Within DFT-HSE06, Si substituting for Hf in o-HfO2 (Pca2_1, orthorhombic) (charge +1, spin 1/2, about C1 symmetry, nucleus: Hf with 7 O at 2.01 to 2.48 Å, 2.48 Å from the atom with the most spin) (remark: the electron may be partly the host's own; the isotropic part lacks core polarization) is found to have an isotropic hyperfine coupling constant of ¹⁷⁷Hf of -4.10 MHz and a ¹⁷⁷Hf anisotropic hyperfine parameter b (A∥ = a + 2b) of 0.15 MHz.